Computed values

| formula | space group | experiment | functional | result |
|---|---|---|---|---|
| monoclinic Nb4NiC2S4 | P2/m | - | r2SCAN meta-GGA | Ni 3d projected DOS at the Fermi level (states/eV per Ni atom) 0.58; Nb 4d projected DOS at the Fermi level (states/eV per Nb atom) 0.46; C 2p projected DOS at the Fermi level (states/eV per C atom) 0.070; S 3p projected DOS at the Fermi level (states/eV per S atom) 0.13 |
| BaB2O4 | R3c | bulk modulus 60.6 GPa (β) | r2SCAN meta-GGA | bulk elastic modulus 56 GPa |